First-principles data

Within PET-OMat-S (machine-learned potential), W2Nb2As3P5 (Cm, No. 8) (remark: without LO-TO splitting) is found to have a top optical phonon of 372 cm⁻¹.